DFT results

We ran DFT (PBEsol) on Al diffusion along the coincidence interface of Ru(0001) with O-terminated α-quartz SiO2(0001) (13:4 surface unit cells, twist angle 13.9°, in-plane strain in SiO₂ of -0.9% and -0.9%) (remark: the same calculation in r2SCAN missed its lab check; an idealized interface) and found that its relative energy of substitutional Al, referenced to the most stable Al state there is 1.04 eV and its E(Al interstitial or interstitialcy) − E(most stable Al state there) is 0.00 eV. When interstitially incorporated Ag in amorphous Ta₂O₅ (q = -1, midgap Fermi level, mean over the most stable site in each supercell) is calculated with HSE06 on r2SCAN geometries (remark: not checked against measurements; a learned potential made the glass; the glass settled further in some cells; charge or spin leaves the guest in some cells), the solution energy relative to a free Ag atom is 1.57 eV.